Simulation summary

| Compound | Space group | Case | Functional | Remark | Defect formation energy [eV] |
|---|---|---|---|---|---|
| In2GaAlO6 | P-6m2 | neutral In vacancy, 30-atom cell, from the pure elements | optB88-vdW | doubtful: it includes the strain energy of another functional's geometry | 8.8 |
| Cd2Zn2S3Te | Pmm2 | neutral Cd-site vacancy (next to 2 S and 2 Te), 32-site supercell, all Δμ = 0 relative to the elemental phases | SevenNet-l3i5 (machine-learned potential) | - | 1.6 |